Calculated properties

Ni₃Se₄O₁₀Cl₂ [C2/m], Fe on the Ni site (site 1 of 2), dopant: Fe, 16.7%; LDA+SOC (remark: not the ground state); cell spin magnetic moment 13.98 Bohr magnetons; max. atomic spin moment ms 3.635 Bohr magnetons; largest single-atom μ_orb (magnitude) 0.195 Bohr magnetons
VIr₈Ni₂ [C2/m], (100) face, 19.5 Å thin film; PET-OMat-S (machine-learned potential); γ_surf 2.52 J m⁻²
Mg3Y3CuSi2 [P-62m], neutral Cu-on-Y antisite, 27-atom cell, from the pure elements; DFT-HSE06 (remark: doubtful: it includes the strain energy of another functional's geometry); E_f 2.78 eV
Sc₂Hf₂N₃ [P-1], neutral interstitial C atom, 28-site supercell, all Δμ = 0 relative to the elemental phases; DFT-r2SCAN; E_f -2.24 eV
ZrMoO₅ [C2/c]; DFT-r2SCAN; calculated largest Eg near the Fermi energy 2.490 eV; calculated electronic gap between occupied and empty levels 2.490 eV
Sn₄Te₃Se [Pm-3m]; HISS; calculated E_gap 0.00 eV
Cu₂ZnSnSe₂Te₂ [Fmm2], Cd on the Cu site, 1-in-8 replacement; DFT-r2SCAN; lattice constant a 8.461 Å; lattice parameter b 8.461 Å; length of lattice vector c 11.87 Å; average bond length at the dopant site (4 nearest neighbors) 2.726 Å; relative change in volume per atom 2.817 %
Ca₄Cd₂AsPSb₂ [Cm]; PET-OMAD-S (machine-learned potential); formation enthalpy -0.88 eV atom⁻¹